DFT results

phonons alone in r2SCAN, at 300 K run on Ti3C2N in Immm finished: electron λ_mfp (300 K, r2SCAN) = 9.1 nm
phonons alone in r2SCAN, at 300 K run on Pr2PdAs2 in P63/mmc finished: electron λ_mfp (300 K, r2SCAN) = 7.2 nm
phonons alone in r2SCAN, at 300 K run on Rh2In2Sn in P-3m1 finished: electron λ_mfp (300 K, r2SCAN) = 11.8 nm
phonons alone in r2SCAN, at 300 K run on HfZrCN in R3m finished: electron λ_mfp (300 K, r2SCAN) = 9.2 nm
phonons alone in r2SCAN, at 300 K run on HfTi4N4 in C2/m finished: electron λ_mfp (300 K, r2SCAN) = 2.6 nm
phonons alone in r2SCAN, at 300 K run on Ti8C3N4 in C2/m finished: electron λ_mfp (300 K, r2SCAN) = 8.6 nm
phonons alone in r2SCAN, at 300 K run on Nb5Se2S2 in C2/m finished: electron λ_mfp (300 K, r2SCAN) = 2.7 nm
phonons alone in r2SCAN, at 300 K run on Sc5Se7 in C2/m finished: electron λ_mfp (300 K, r2SCAN) = 6.0 nm